Simulation summary

Within HSE06 on r2SCAN geometries, an O atom (bonded to 2 In and 2 Ga; 3.63 Å from the defect) at interstitial H (charge -1; as H on metal; nearest metals In at 1.8 Å, In at 2.0 Å, Ga at 3.2 Å, Zn at 3.3 Å and Ga at 3.5 Å) in a-InGaZnO (In:Ga:Zn = 3:1:1) (remark: such values missed their lab check; a learned potential made the glass; usually not the lowest form at this charge) is found to have a C_Q(¹⁷O) of 1.64 MHz. An O atom (bonded to 1 In and 3 Zn; to 2 In and 3 Zn without the defect; 2.86 Å from the defect) at an O vacancy holding one H (charge -1; as H on metal; the missing O was bonded to 4 Zn; nearest metals Zn at 1.7 Å, Zn at 1.8 Å, Zn at 1.9 Å, Zn at 2.1 Å and Zn at 3.2 Å) in amorphous indium zinc oxide with an atomic In:Zn ratio of 1:5 was studied in r²SCAN (remark: such values missed their lab check; a learned potential made the glass; it may ionize in a larger cell; metals trap two of the electrons, and in HSE06 such forms are almost never as stable as charge +1), where its C_Q(¹⁷O) equals -2.08 MHz and its quadrupolar asymmetry equals 0.89.